[r2SCAN] Au3 Cu2 Pd8 in P2/m: mean net atomic charge of Pd from Bader analysis = -0.02 e, mean net atomic charge of Cu from Bader analysis = 0.23 e, mean net atomic charge of Au from Bader analysis = -0.09 e
[r2SCAN with spin–orbit coupling] Al1 Fe4 Ta1 in F-43m: spin magnetization μ₀M = 1.15 T
[r2SCAN+rVV10] C5H6Br2N2 in Cmce: G = 4.7 GPa, elastic modulus = 12.7 GPa, Poisson ratio (ν) = 0.36, crystal density = 2.26 g/cm3, inverse volume compressibility = 13.3 GPa, universal anisotropy factor AU = 17
[HSE06] Ho1 In1 Te2 in R-3m (remark: 4f levels left out): calculated VBM–CBM gap = 0.19 eV